DFT results

At the DFT (PBEsol) level, rhombohedral NiIrSi₄ [R3̄m] shows a formation energy of -0.51 eV/atom. According to PET-MAD-S 1.6 (machine-learned potential), trigonal HgCd₂SeTe₂ [P3m1] (under biaxial strain of +1.5% in the (0001) plane, other dimensions fixed) has an energy relative to the unstrained cell of 4.089 meV/atom and a mean in-plane stress, positive in tension of 1.261 GPa. According to DFT-LDA, orthorhombic ordered In₁.₅Al₀.₅BN₃ [Amm2] (in the unit cell of Ga₃AlB₂N₆) has a computed band gap of 0.39 eV. According to rVV10, hexagonal TaTiSe₂Te₂ [P6̄m2] has a density of 6.954 g/cm³, a mean distance to the nearest neighbour of 2.725 Å, a lattice constant a of 3.606 Å, a lattice constant c of 13.61 Å and a mean distance from the Ti site to its 6 nearest neighbours of 2.790 Å. At the DFT (PBEsol) level, monoclinic ordered VGe₀.₅Si₁.₅ [C2] (remark: without LO-TO splitting) shows a highest zone-center phonon of 441 cm-1. According to r2SCAN meta-GGA, tetragonal In₂Sc₂As₃N [I4/mmm] (remark: doubtful) has a density of states within about 0.2 eV of the Fermi level of 0.136 states/eV per atom. According to DFT-LDA, orthorhombic AlInCdO₄ [Imma] has a computed smallest direct gap of 1.343 eV. According to DFT (PBEsol), orthorhombic VZr₃N [Cmcm] has a computed band gap of 0.00 eV. At the r2SCAN meta-GGA level, orthorhombic NiCo₃Si₈ [Pmmm] (remark: doubtful: the average over energy may be far from the value at the Fermi level itself, and can even change the other way) shows a density of states within about 0.4 eV of the Fermi level of 0.247 states/eV per atom. According to DFT-LDA, Sn3C2Ge [P63mc] has a density of states within about 0.4 eV of the Fermi level of 0.216 states/eV per atom. According to GW (G0W0@PBE), tetragonal ZrAl₂CaO₆ [P4/mmm] (in the unit cell of SrAl₂ZrO₆) has a computed band gap of 3.11 eV. According to vdW-DF-C09, orthorhombic indium vanadate [Cmmm] has a formation energy of -2.10 eV/atom. At the DFT-LDA level, Cs3TaO8 [I-42m] shows a volume of 17.2 Å³/atom. At the HSE06@PBE level, tetragonal ordered Mg₀.₅Zn₀.₅Te [P4̄m2] shows a computed smallest direct gap of 2.414 eV. According to DFT (PBEsol), Ge3Si [R3m] (+2.4% biaxial strain in the (11-20) plane) has a strain normal to the (11-20) plane of -1.057 %. According to r2SCAN+rVV10, Sn5C4Ge [R3m] has a density of states within about 0.2 eV of the Fermi level of 0.142 states/eV per atom. According to PBE+D3(BJ), trigonal WSSe [P3̄m1] (under biaxial strain of +3% in the (0001) plane, other dimensions fixed) has a lowest optical phonon at the zone centre (negative if imaginary) of 23.20 cm⁻¹. According to PBE0, VBrCl [Cm] has a computed band gap of 4.76 eV. According to PET-OMAD-S (machine-learned potential), Ga2PAs [P-4m2] (on the lattice of In2PAs) has a bulk modulus of 23 GPa. At the GW (G0W0@PBE) level, NaLiC2 [Imm2] (+3% biaxial strain in the (010) plane) shows a computed smallest direct gap of 5.696 eV. According to PET-OMat-S (machine-learned potential), TaNbC [P-3m1] (+0.75% biaxial strain in the (11-20) plane) has a lowest optical phonon at the zone centre (negative if imaginary) of 54.42 cm⁻¹. At the DFT (PBEsol) level, tetragonal CrCuKN₂ [P4̄m2] shows a largest spin moment on one atom of 2.447 μB. According to HSE06 hybrid DFT, ScGaN2 [R-3m] (+1% biaxial strain in the (0001) plane, other dimensions held) has a computed smallest direct gap of 4.105 eV. At the DFT (PBEsol) level, cubic TiNb₃O₈ [P4̄3m] shows a formation energy of -2.67 eV/atom.